DFT results

non-crystalline SiO₂ with 4.1 surface OH per nm², reaction O-H* + (O)2WCl3* → (O)3WCl2* + HCl (later ligand exchange; following O-H* + WCl5 → O-WCl4* + HCl and then O-H* + O-WCl4* → (O)2WCl3* + HCl; the grafted W is bonded to two O of the surface), 1.45 nm² cell by r²SCAN+rVV10 (remark: this method missed its lab check on barriers; may be largely strain; one patch of a glass that a learned potential made) => activation energy 1.21 eV, energy barrier of the reverse surface reaction, from adsorbed products 0.40 eV
Si(111) covered by 1 ML H (one per top Si atom), etch step (*Si)3SiH + Br2(g) → (*Si)2SiHBr + *SiBr (Br2 breaking the Si-Si back bond), 1.15 nm² cell by HSE06-D3(BJ)//r²SCAN+rVV10 with a ωB97M-V cluster correction (remark: r2SCAN+rVV10 missed its lab check on barriers; a lower path may exist) => activation barrier relative to the adsorbed state 1.19 eV, E_TS − E_separated reactants 1.01 eV, highest overall barrier between any state and a later state on the energy profile 1.19 eV